Calculated properties

Q: What does HSE06 give for N on O's site in a stack of amorphous SiO2 between Ru(0001) electrodes with 1.1 more O per nm² (4.4 Å from the electrode's outer plane at interface 1, in the amorphous SiO2, at a site bonded to 2 Si, 10.5×10¹³ per cm²) (remark: one site in one model; includes a false magnetism of the electrode)?
A: The ΔN$_{Bader}$ of the electrode due to the defect (positive for electrons gained) is -0.55, the N–Si bond length, the shortest bond of the N atom is 1.63 Å and the Bader partial charge of N is -2.27 e.

Task: estimate the ωB97M-V//ωB97X-D3(BJ) result for the ZnCl + GeH$_{3}$ dissociation channel of the isolated Zn(GeH$_{3}$)Cl molecule (remark: not checked against measurements).
Answer: bond strength (BDE, 0 K) 2.97 eV

Q: What does HSE06 give for polar orthorhombic (Pca21) ZrO2 with La on 6.25% of the cation sites, Gd on 6.25% of the cation sites and compensating vacancies on 3.12% of the O sites (stress-free, one quasi-random Zr28La2Gd2O62 cell, single domain, axis 1 the long one and 3 along the polarization as counted from fluorite) (remark: not checked against measurements; the polar phase is strongly distorted; functionals disagree widely)?
A: The piezoelectric stress coefficient e$_{33}$ is -0.09 C m⁻².

Q: What does RPBE give for Br(ads) on bare Ir(111), atomic adsorption (surface coverage 0.98 /nm²) (remark: the same calculation in r2SCAN+rVV10 missed its lab check)?
A: The E$_{ads}$ (negative for stable adsorption) is -2.39 eV and the adsorption energy using one-half the total energy of free Br$_{2}$ as the zero is -1.27 eV.